DFT results

Calculations on TlCuTiTe3 (P21/m) with r2SCAN yield an E$_{form}$ of -0.6 eV atom⁻¹. With r2SCAN, we obtain for Sc6Mg2N (Fm-3m) a theoretical density of 2.90 g cm⁻³, an energy relative to competing phases of 33 meV atom⁻¹, a cohesive energy (E$_{coh}$) of 4.07 eV atom⁻¹ and a DOS at the Fermi level of 0.67 per eV per atom. Calculations on Fm$\bar{3}$m LiF(100)/Fm$\bar{3}$m NaCl(100), fit 2 with r²SCAN+rVV10 with HSE06 band edges yield a valence band offset of LiF with respect to NaCl of -2.12 eV and a conduction band offset of LiF with respect to NaCl of 3.05 eV. With r²SCAN+rVV10, we obtain for P$\bar{4}$m2 InGaP$_{2}$(100) [zincblende (110)] with a Fm$\bar{3}$m Au(110) overlayer (remark: this method failed a lab check: work of separation) a work of interfacial separation of 1.63 J/m^2. With r²SCAN with HSE06 band edges, we obtain for GaP(110) with an Y overlayer (remark: this method failed a lab check: a barrier's change between two contacts on one III–V crystal; this method failed a lab check: a barrier's change between two nitrides or other such compounds on Si or Ge) an n-SBH of 1.10 eV and a p-SBH of 1.13 eV. With r²SCAN+rVV10 with HSE06 band edges, we obtain for I4$_{1}$/amd SrCu$_{2}$O$_{2}$(100)/4H SiC(11$\bar{2}$0) a valence band offset of SrCu$_{2}$O$_{2}$ with respect to SiC of -0.831 eV and a conduction band offset of SrCu$_{2}$O$_{2}$ with respect to SiC of -0.880 eV. Calculations on Fm$\bar{3}$m NaCl(100)/Pm$\bar{3}$m SrTiO$_{3}$(100), fit 2 with r²SCAN+rVV10 with HSE06 band edges yield a valence band offset of NaCl with respect to SrTiO$_{3}$ of -0.640 eV and a conduction band offset of NaCl with respect to SrTiO$_{3}$ of 2.71 eV. With r²SCAN+rVV10, we obtain for I4/mmm PbF$_{4}$(001) with a Fm$\bar{3}$m Au(110) overlayer, fit 2 a minimum interfacial distance of 2.45 angstrom and a potential step due to the interface dipole of -3.39 eV. With r²SCAN+rVV10 with HSE06 band edges, we obtain for Fm$\bar{3}$m K$_{2}$Te(111)/R$\bar{3}$m Ba$_{3}$V$_{2}$O$_{8}$(0001) a valence band offset of K$_{2}$Te with respect to Ba$_{3}$V$_{2}$O$_{8}$ of 2.73 eV and a conduction band offset of K$_{2}$Te with respect to Ba$_{3}$V$_{2}$O$_{8}$ of 0.170 eV. With r²SCAN+rVV10, we obtain for P3$_{2}$21 SiO$_{2}$(10$\bar{1}$0) with an Ima2 Ca$_{2}$Al$_{2}$O$_{5}$(010) overlayer a minimum interfacial distance of 1.60 angstrom. With r²SCAN+rVV10, we obtain for P6$_{3}$/mmc Hf$_{2}$S(0001) with a Fm$\bar{3}$m LaS(100) overlayer a work of interfacial separation of 2.63 J/m^2, a minimum interfacial distance of 2.74 angstrom and a Φ(LaS) − Φ(Hf$_{2}$S) of -4.01 eV. With dielectric-dependent PBE0, we obtain for amorphous HfO2 on GaN (remark: a learned potential made the glass) a calculated forbidden gap width of the dielectric of 6.24 eV. With r²SCAN+rVV10 with HSE06 band edges, we obtain for R$\bar{3}$c TeO$_{3}$(01$\bar{1}$2)/R$\bar{3}$c Ga$_{2}$O$_{3}$(01$\bar{1}$2), fit 2 a valence band offset of TeO$_{3}$ with respect to Ga$_{2}$O$_{3}$ of -0.733 eV and a conduction band offset of TeO$_{3}$ with respect to Ga$_{2}$O$_{3}$ of -2.22 eV. With r²SCAN+rVV10 with HSE06 band edges, we obtain for Fm$\bar{3}$m NaCl(100)/Fm$\bar{3}$m ZrO$_{2}$(110) a valence band offset of NaCl with respect to ZrO$_{2}$ of -0.705 eV and a conduction band offset of NaCl with respect to ZrO$_{2}$ of 0.986 eV. Calculations on P6/mmm BaAg5(0001) on Fm-3m CaF2(111) with r²SCAN+rVV10 with HSE06 band edges (remark: this method failed a lab check: a barrier's change between two metals on one substrate) yield an n-SBH of 2.39 eV and a p-SBH of 7.10 eV. With r²SCAN+rVV10, we obtain for F$\bar{4}$3m CuI(110) with a F$\bar{4}$3m InP(110) overlayer a work of interfacial separation of 1.07 J/m^2, a minimum interfacial distance of 2.20 angstrom and a potential step due to the interface dipole of 0.0390 eV. Calculations on Y$_{3}$Si$_{2}$Te$_{2}$ (P$\bar{6}$m2) with r²SCAN+rVV10 yield a shear modulus of 43 GPa and a modulus of elasticity in tension of 109 GPa. With r²SCAN+rVV10, we obtain for P$\bar{3}$m1 MgCl$_{2}$(0001) with a Cmcm YGe(001) overlayer (remark: this method failed a lab check: work of separation) a work of interfacial separation of 0.215 J/m^2. Calculations on a bilayer with PtSe$_{2}$ on top of ZrS$_{2}$ with r²SCAN+rVV10 with HSE06 band edges (remark: this method failed a lab check: barrier for holes) yield a valence band offset of ZrS$_{2}$ with respect to PtSe$_{2}$ of -1.06 eV. Calculations on P-3m1 MgCl2(0001) on I-42d AgGaTe2(101) with r²SCAN+rVV10 yield a work of interfacial separation of 0.137 J/m^2, a minimum interfacial distance of 3.53 angstrom and a potential step due to the interface dipole of -0.0656 eV. With r²SCAN+rVV10 with HSE06 band edges, we obtain for Pnma YAlO$_{3}$(100)/Pca2$_{1}$ HfO$_{2}$(110) a valence band offset of YAlO$_{3}$ with respect to HfO$_{2}$ of -0.440 eV and a conduction band offset of YAlO$_{3}$ with respect to HfO$_{2}$ of 0.875 eV. Calculations on HoPtAl$_{2}$ (Cmcm) with r2SCAN (remark: 4f moments left out) yield a net magnetic moment μ of 0.0 μB/atom. Calculations on Si(100) with an Er overlayer with r2SCAN yield an interfacial energy per unit area (γ$_{int}$) of -1.82 J/m^2. Calculations on I4/mmm K$_{2}$HgO$_{2}$(001) with an I4$_{1}$/amd TiO$_{2}$(112) overlayer, fit 2 with r²SCAN+rVV10 yield a work of interfacial separation of 0.396 J/m^2, a minimum interfacial distance of 2.73 angstrom and a potential step due to the interface dipole of 2.21 eV. Calculations on Pmc2$_{1}$ AlGaN$_{2}$(100) [wurtzite (11-20)]/Cmc2$_{1}$ Si$_{2}$N$_{2}$O(100), fit 3 with r²SCAN+rVV10 with HSE06 band edges yield a valence band offset of AlGaN$_{2}$ with respect to Si$_{2}$N$_{2}$O of 0.132 eV and a conduction band offset of AlGaN$_{2}$ with respect to Si$_{2}$N$_{2}$O of -2.13 eV. Calculations on Fm-3m CeO2(110) on F-43m SiGe(110) with r²SCAN+rVV10 with HSE06 band edges yield a valence band offset of CeO$_{2}$ with respect to SiGe of -2.59 eV and a conduction band offset of CeO$_{2}$ with respect to SiGe of -0.124 eV. Calculations on P4/nmm WO$_{3}$(001)/R$\bar{3}$ La$_{4}$Ti$_{3}$O$_{12}$(10$\bar{1}$4) with r²SCAN+rVV10 with HSE06 band edges yield a valence band offset of WO$_{3}$ with respect to La$_{4}$Ti$_{3}$O$_{12}$ of -0.749 eV and a conduction band offset of WO$_{3}$ with respect to La$_{4}$Ti$_{3}$O$_{12}$ of -3.58 eV. Calculations on BaThN$_{2}$ (P6$_{3}$/mmc) with HSE06 yield a calculated direct gap E$_{g}$^dir of 1.50 eV. With dielectric-dependent PBE0, we obtain for amorphous La2Si2O7 on GaN (remark: a learned potential made the glass) a calculated forbidden gap width of the dielectric of 6.75 eV. Calculations on P4/nmm Bi$_{2}$OS$_{2}$(001) with a P4/nmm LaOCl(001) overlayer with r²SCAN+rVV10 yield a work of interfacial separation of 0.435 J/m^2, a minimum interfacial distance of 3.19 angstrom and a potential step due to the interface dipole of 0.131 eV. Calculations on P$\bar{4}$m2 Ga$_{2}$AsP(100) [zincblende (110)] with an I4$_{1}$/amd TiO$_{2}$(112) overlayer, fit 3 with r²SCAN+rVV10 yield a work of interfacial separation of 0.450 J/m^2, a minimum interfacial distance of 1.86 angstrom and a potential step due to the interface dipole of 0.0461 eV. Calculations on Fm$\bar{3}$m LiF(100)/F$\bar{4}$3m CdTe(110), fit 2 with r²SCAN+rVV10 with HSE06 band edges yield a valence band offset of LiF with respect to CdTe of -4.04 eV and a conduction band offset of LiF with respect to CdTe of 6.52 eV.